Simulation summary

1. C15 ScAl2 (Fd-3m): r²SCAN density of states N(E) averaged over approximately EF ± 0.2 eV 0.563 states/eV per atom
2. HfPt (Pm-3m), using the HfRu cell parameters: PBE density of states N(E) averaged over approximately EF ± 0.2 eV 0.777 states/eV per atom, average vF 6.377 10⁵ m/s, G_VRH 38.61 GPa, modulus of elasticity (Hill average) 110.3 GPa, second-order elastic constant C11 276.7 GPa, second-order elastic constant C12 245.2 GPa
3. SnSi3CGe3 (Pmm2), -2.4% biaxial strain in the (001) plane: LDA density of states N(E) averaged over approximately EF ± 0.2 eV 0.144 states/eV per atom
4. WTi4C5 (R-3m), -2.25% biaxial strain in the (0001) plane: PBEsol density of states N(E) averaged over approximately EF ± 0.2 eV 0.213 states/eV per atom, E(ε) − E(0) 20.06 meV/atom, average in-plane stress (σxx + σyy)/2 (tensile > 0) -14.72 GPa
5. TaNb2O6, sheet: PBE density of states N(E) averaged over approximately EF ± 0.2 eV 0.176 states/eV per atom
6. Ge3Ni2Pd2Si (Pm), under biaxial strain of +2% in the (001) plane: PW91 density of states N(E) averaged over approximately EF ± 0.2 eV 0.326 states/eV per atom, E(ε) − E(0) 5.593 meV/atom, average in-plane stress (σxx + σyy)/2 (tensile > 0) 2.855 GPa
7. tantalum disulfide, 2D sheet, under an in-plane biaxial strain of +2%: PBE density of states N(E) averaged over approximately EF ± 0.2 eV 0.801 states/eV per atom, E(ε) − E(0) 12.21 meV/atom, average in-plane stress (tensile positive) 2.903 N/m
8. β′-AgZn: r²SCAN density of states N(E) averaged over approximately EF ± 0.2 eV 0.235 states/eV per atom, average vF 14.68 10⁵ m/s
9. RuFe (Cmmm), at 4 GPa: PBE density of states N(E) averaged over approximately EF ± 0.2 eV 1.300 states/eV per atom, average vF 3.726 10⁵ m/s, spin polarization near the Fermi level 1.42 %, maximum atom-resolved spin moment 2.588 Bohr magnetons
10. AsMn2Na2Sb (P4mm): r²SCAN (remark: not the ground state) density of states N(E) averaged over approximately EF ± 0.2 eV 0.581 states/eV per atom, spin polarization near the Fermi level -19.32 %, maximum atom-resolved spin moment 3.521 Bohr magnetons
11. PtBi2 (P31m), -3% biaxial strain in the (0001) plane: r²SCAN density of states N(E) averaged over approximately EF ± 0.2 eV 0.316 states/eV per atom
12. Ag2CuSn (P3m1), under an applied pressure of 5 GPa: LDA density of states N(E) averaged over approximately EF ± 0.2 eV 0.304 states/eV per atom, average vF 9.676 10⁵ m/s
13. CoNiPt2Si4 (Pm), uniaxial [001] strain of -3%, laterally clamped: PBE density of states N(E) averaged over approximately EF ± 0.2 eV 0.264 states/eV per atom, E(ε) − E(0) 11.68 meV/atom, uniaxial stress (tension positive) -9.478 GPa
14. gamma-titanium aluminide, +2% uniaxial deformation along [100]: PBEsol density of states N(E) averaged over approximately EF ± 0.2 eV 0.901 states/eV per atom, average vF 3.723 10⁵ m/s, E(ε) − E(0) 3.010 meV/atom, uniaxial stress (tension positive) 2.939 GPa
15. Cu7Zn (P2/m), -1% uniaxial strain along [100]: r²SCAN density of states N(E) averaged over approximately EF ± 0.2 eV 0.307 states/eV per atom
16. Cu3In (P-3m1): PBEsol (remark: doubtful) density of states N(E) averaged over approximately EF ± 0.2 eV 0.304 states/eV per atom
17. PtPdTe2S2 (Pm), -0.8% biaxial strain in the (001) plane: r2SCAN+D3(BJ) density of states N(E) averaged over approximately EF ± 0.2 eV 0.141 states/eV per atom, E(ε) − E(0) 0.139 meV/atom, average in-plane stress (σxx + σyy)/2 (tensile > 0) 0.350 GPa
18. HfNW (Cm): r²SCAN density of states N(E) averaged over approximately EF ± 0.2 eV 0.290 states/eV per atom
19. CoNiPt2 (P3m1), under biaxial strain of +1.5% in the (0001) plane: WC density of states N(E) averaged over approximately EF ± 0.2 eV 1.163 states/eV per atom, average vF 3.102 10⁵ m/s, spin polarization near the Fermi level -64.07 %, maximum atom-resolved spin moment 1.978 Bohr magnetons
20. AlN2W (P-3m1): PBEsol density of states N(E) averaged over approximately EF ± 0.2 eV 0.234 states/eV per atom, average vF 7.399 10⁵ m/s, G_VRH 214.0 GPa, modulus of elasticity (Hill average) 527.2 GPa, second-order elastic constant C11 612.8 GPa, second-order elastic constant C12 178.2 GPa
21. fcc palladium: r²SCAN density of states N(E) averaged over approximately EF ± 0.2 eV 2.061 states/eV per atom, average vF 2.927 10⁵ m/s
22. SnSSe, sheet, on the lattice of WSSe: revPBE density of states N(E) averaged over approximately EF ± 0.2 eV 0.643 states/eV per atom
23. ordered TiSi0.5Ge0.5 (Pmmm), [010]–[001] shear strain: +3%: PBEsol density of states N(E) averaged over approximately EF ± 0.2 eV 0.559 states/eV per atom, E(ε) − E(0) -1.217 meV/atom, shear component of the stress tensor -0.675 GPa
24. CN4Nb4Ti (C2/m): r²SCAN density of states N(E) averaged over approximately EF ± 0.2 eV 0.392 states/eV per atom
25. LiMg7 (P-6m2), under biaxial strain of +0.5% in the (0001) plane: AM05 density of states N(E) averaged over approximately EF ± 0.2 eV 0.384 states/eV per atom, E(ε) − E(0) 0.268 meV/atom, average in-plane stress (σxx + σyy)/2 (tensile > 0) 0.427 GPa
26. Mn5NiSnGe (Amm2), -1% uniaxial strain along [001]: r²SCAN density of states N(E) averaged over approximately EF ± 0.2 eV 0.717 states/eV per atom, spin polarization near the Fermi level -33.25 %, maximum atom-resolved spin moment 3.243 Bohr magnetons
27. AuGaSeTe (R3m): r2SCAN+D4 density of states N(E) averaged over approximately EF ± 0.2 eV 0.612 states/eV per atom, average vF 4.759 10⁵ m/s
28. 1T-tantalum diselenide (P-3m1): r2SCAN+rVV10 density of states N(E) averaged over approximately EF ± 0.2 eV 0.459 states/eV per atom, average vF 5.863 10⁵ m/s
29. TaWS4 (P-6m2): rVV10 density of states N(E) averaged over approximately EF ± 0.2 eV 0.409 states/eV per atom, G_VRH 31.74 GPa, modulus of elasticity (Hill average) 80.54 GPa, second-order elastic constant C11 202.3 GPa, second-order elastic constant C12 60.23 GPa, second-order elastic constant C13 11.16 GPa
30. tungsten mononitride (P63/mmc): r²SCAN density of states N(E) averaged over approximately EF ± 0.2 eV 0.302 states/eV per atom
31. AsGa3Sb2 (P3m1), under biaxial strain of +1% in the (0001) plane: LDA (remark: doubtful) density of states N(E) averaged over approximately EF ± 0.2 eV 0.035 states/eV per atom
32. tetraindium triselenide (R-3m): PW91 density of states N(E) averaged over approximately EF ± 0.2 eV 0.426 states/eV per atom